- Pd5Ni (P4/mmm), (110) surface, 3.8 Å film: HSE06 (remark: doubtful: it includes the strain energy of another functional's geometry) γ_surf 1.51 J/m2
- C5MoTa2Zr2 (Imm2), (010) slab, film thickness 6.8 Å: r²SCAN γ_surf 1.53 J/m2